Computed values

compound, space group, system, method, remark, result, lab value
Sr2Ca2Cr3O10, "I4/mmm, No. 139", -, PBE+U, -, volume 12 Å³/atom, -
ZrMo3, "Fm-3m, No. 225", on the lattice of TiMo3, PET-OMat-S (machine-learned potential), -, bulk modulus 276 GPa, -
HgIn2PbI3Cl, "P-1, No. 2", P1 order with 47% unlike pairs, r²SCAN, -, formation energy -0.7 eV/atom, -
SnMoSeTe3, "P-6m2, No. 187", -, r²SCAN+rVV10, -, formation energy -0.1 eV/atom, -
Rb4HfSe4, I-42m, +0.75% biaxial strain in the (001) plane, MACE-MPA-0 (machine-learned potential), -, "energy relative to the unstrained cell 0.479 meV/atom; mean in-plane stress, positive in tension 0.199 GPa", -
FePt, "Amm2, No. 38", -, r²SCAN, -, calculated band gap 0.0 eV, "FePt (P4/mmm): band gap = 0 eV (metallic, no gap)"
CaFeIrGe2, I-4m2, -, HSE06, doubtful: it includes the strain energy of another functional's geometry, formation energy -0.4 eV/atom, -
SrPd2GeP, "I4mm, No. 107", -, HSE06, doubtful: it includes the strain energy of another functional's geometry, formation energy -0.9 eV/atom, -
Fe9Al2Ga, "C2/c, No. 15", -, PBEsol, -, density 7.633 g/cm³; mean distance to the nearest neighbour 2.447 Å; lattice constant a 6.937 Å; lattice constant b 12.01 Å; lattice constant c 6.937 Å; β of the conventional cell 109.5 °, -
YCo2B2, "I4/mmm, No. 139", on the lattice of YCo2P2, LDA, -, calculated band gap 0.0 eV, -
TiNbCo3Al3, "Pmm2, No. 25", on the lattice of TiNbRu3Al3, r²SCAN, -, mean distance to the nearest neighbour 2.598 Å; mean distance from the Co site to its 14 nearest neighbours 2.847 Å, -
zinc-blende HgO, -, -, PBEsol, -, density 10.14 g/cm³; mean distance to the nearest neighbour 2.258 Å; lattice constant a 5.215 Å; shortest distance from Hg to another atom 2.258 Å, "HgO (montroydite, Pnma): density = 11.21 g/cm³ (298 K, X-ray density)"